Q: What does DD-PBE0 on HSE06 geometries give for a B–vacancy defect pair (B_Ga–V_Ga) in hexagonal gallium(III) nitride (charge -2, spin 1/2, about C1 symmetry, nucleus: Ga with 4 N at 1.93 to 1.99 Å, 4.36 Å from the atom with the most spin) (remark: the isotropic part lacks core polarization)?
A: The A_iso(⁶⁹Ga) is 38.4 MHz and the ⁶⁹Ga anisotropic hyperfine parameter b (A∥ = a + 2b) is 6.88 MHz.

Task: estimate the PBEsol on HSE06 geometries result for substitutional Li on the Zn site (Li_Zn) in indium gallium zinc oxide (space group P2/m) (Ga and Zn ordered in rows, charge +1, spin 1, about C1 symmetry, nucleus: Ga with 5 O at 1.85 to 2.10 Å, 1.98 Å from the atom with the most spin, mean of 2 alike) (remark: the isotropic part lacks core polarization).
Answer: A_iso(⁶⁹Ga) -24.4 MHz and ⁶⁹Ga anisotropic hyperfine parameter b (A∥ = a + 2b) -0.33 MHz